First-principles data

Calculations on a C atom (in C4CrO4; bonded to O and Cr, and to Ru of the surface) of reacted Cr(CO)6 (split into C4CrO4 (on Ru) and 2 × CO (on Ru)) on bare Ru(0001) (coverage 0.99 per nm²) with r²SCAN+rVV10 (remark: other products may be lower) yield a bond length C-O of 1.21 Å, a bond length C-Cr of 1.89 Å, a bond length C-Ru (to the surface) of 2.23 Å and a height above the adsorbate-free surface's top heavy atom of 2.0 Å.

With RPBE at r²SCAN's lattice, we obtain for C on O's site next to Lu on Hf's site in monoclinic HfO2 (P21/c) (charge 0, at a 3-fold site of O, C1 symmetry) a bond length C-O (at the defect) of 1.479 Å.

Calculations on a C atom (in C5HF6O2; bonded to O and 2 C; one of 2 alike) of reacted hexafluoroacetylacetone (enol) (split into C5HF6O2 (on Al) and H (on O)) on bare α-Al2O3(0001) (coverage 0.73 per nm²) with r²SCAN+rVV10 (remark: other products may be lower) yield a bond length C-O of 1.26 Å, a shortest bond length C-C of 1.40 Å, a longest bond length C-C of 1.55 Å and a height above the adsorbate-free surface's top heavy atom of 2.7 Å.

Calculations on a C atom (in C4MoO4; bonded to O and Mo, and to Ir of the surface) of reacted Mo(CO)6 (split into C4MoO4 (on Ir) and 2 × CO (on Ir)) on clean Ir(111) surface (adsorption density 0.98 nm⁻²) with r²SCAN+rVV10 (remark: other products may be lower) yield a bond length C-O of 1.17 Å, a bond length C-Mo of 2.14 Å, a bond length C-Ir (to the surface) of 2.07 Å and a height above the adsorbate-free surface's top heavy atom of 2.2 Å.

Calculations on a C atom (bonded to O and 2 C, and to O of the surface) of intact adsorbed hexafluoroacetylacetone (enol) on pristine (-111) facet of m-ZrO2 (adsorption density 0.75 nm⁻²) with r²SCAN+rVV10 (remark: at best metastable, as a reacted form is lower) yield a bond length C-O of 1.44 Å, a shortest bond length C-C of 1.50 Å, a longest bond length C-C of 1.55 Å, a bond length C-O (to the surface) of 1.39 Å and a height above the adsorbate-free surface's top heavy atom of 1.4 Å.

Calculations on a C atom (bonded to O and Ru, and to 3 Mo of the surface; one of 3 alike) of intact adsorbed tricarbonyl(2,3-dimethylbutadiene)ruthenium on clean Mo(110) surface (adsorption density 0.89 nm⁻²) with r²SCAN+rVV10 (remark: at best metastable, as a reacted form is lower) yield a bond length C-O of 1.34 Å, a bond length C-Ru of 2.01 Å, a shortest bond length C-Mo (to the surface) of 2.17 Å, a longest bond length C-Mo (to the surface) of 2.30 Å and a height above the adsorbate-free surface's top heavy atom of 1.4 Å.

With r²SCAN+rVV10, we obtain for a C atom (bonded to O and Mo; one of 3 alike) of intact adsorbed Mo(CO)6 on clean (110)-oriented RuAl surface (adsorption density 1.00 nm⁻²) (remark: at best metastable, as a reacted form is lower) a bond length C-O of 1.14 Å, a bond length C-Mo of 2.01 Å and a height above the adsorbate-free surface's top heavy atom of 3.8 Å.

Calculations on a C atom (in C3H5O; bonded to O and C, and to Si and Ni of the surface) of reacted EtCOOH (split into C3H5O (on Ni and Si) and OH (on Si)) on bare, unpassivated NiSi(010) (space group No. 62, Pnma setting, b shortest) (adsorption density 0.89 nm⁻²) with r²SCAN+rVV10 (remark: the thin slab distorts; the surface is metastable, as it has a lower form; other products may be lower) yield a bond length C-O of 1.39 Å, a bond length C-C of 1.50 Å, a bond length C-Si (to the surface) of 1.86 Å, a bond length C-Ni (to the surface) of 2.15 Å and a height above the adsorbate-free surface's top heavy atom of 1.4 Å.